1. ordered AgIn0.5Ga0.5 in P4/mmm: SG4 density of states within about 0.2 eV of the Fermi energy 0.334 states/eV per atom, C11 107.5 GPa, C12 72.04 GPa, C13 72.67 GPa, C33 105.9 GPa, C44 -2.20 GPa
2. VWRh6 intermetallic in P4/mmm: LDA density of states within about 0.2 eV of the Fermi energy 0.667 states/eV per atom
3. Pt5Al intermetallic in P-62m, on the lattice of Pt5In: HSE06 density of states within about 0.2 eV of the Fermi energy 0.760 states/eV per atom
4. CaZrCo2 intermetallic in P4/mmm: HLE17 (remark: doubtful) density of states within about 0.2 eV of the Fermi energy 0.534 states/eV per atom, ⟨vF⟩ 4.248 10⁵ m/s
5. Mo2Sn3Pb in Fmm2: PBEsol density of states within about 0.2 eV of the Fermi energy 0.514 states/eV per atom
6. D022 tantalum trialuminide, +2% biaxial strain in the (001) plane: PBEsol density of states within about 0.2 eV of the Fermi energy 0.178 states/eV per atom, ⟨vF⟩ 3.115 10⁵ m/s, total energy per atom referenced to zero strain 12.37 meV atom⁻¹, mean in-plane stress σ∥ (positive = tensile) 6.098 GPa
7. MgIrZn intermetallic in Imma: rSCAN density of states within about 0.2 eV of the Fermi energy 0.520 states/eV per atom
8. CoAu3 intermetallic in P4/mmm: WC (remark: not the ground state) density of states within about 0.2 eV of the Fermi energy 1.012 states/eV per atom, ⟨vF⟩ 3.190 10⁵ m/s, spin polarization near the Fermi level -67.25 %, highest spin magnetic moment among all atomic sites 1.863 Bohr magnetons
9. ordered Sn0.25Ge0.75 in P-4m2, +0.5% biaxial strain in the (001) plane: TPSS density of states within about 0.2 eV of the Fermi energy 0.066 states/eV per atom, total energy per atom referenced to zero strain 0.407 meV atom⁻¹, mean in-plane stress σ∥ (positive = tensile) 0.461 GPa
10. LaRu2In2B in P4/mmm: PBEsol+SOC density of states within about 0.2 eV of the Fermi energy 0.367 states/eV per atom
11. Sc3MnIn2 intermetallic in P4/mmm: WC density of states within about 0.2 eV of the Fermi energy 0.800 states/eV per atom, spin polarization near the Fermi level -35.76 %, highest spin magnetic moment among all atomic sites 0.963 Bohr magnetons
12. Y2PtTe (yttrium platinum telluride) in R3m: HSE06 density of states within about 0.2 eV of the Fermi energy 0.239 states/eV per atom, ⟨vF⟩ 4.735 10⁵ m/s
13. Ca2BiSb2 (calcium bismuth antimonide) in Immm, -2.4% biaxial strain in the (100) plane: HSE06 density of states within about 0.2 eV of the Fermi energy 0.334 states/eV per atom, total energy per atom referenced to zero strain 7.537 meV atom⁻¹, mean in-plane stress σ∥ (positive = tensile) -1.564 GPa
14. NiCo3Si4 (nickel cobalt silicide) in R3: vdW-DF density of states within about 0.2 eV of the Fermi energy 0.392 states/eV per atom
15. Mn4Co3Ni intermetallic in P4/mmm: AM05 density of states within about 0.2 eV of the Fermi energy 0.871 states/eV per atom, spin polarization near the Fermi level 65.63 %, highest spin magnetic moment among all atomic sites 3.202 Bohr magnetons
16. AgLa2Y intermetallic in I-4m2: r²SCAN (remark: doubtful: the average over energy may be far from the value at the Fermi level itself, and can even change the other way) density of states within about 0.2 eV of the Fermi energy 1.457 states/eV per atom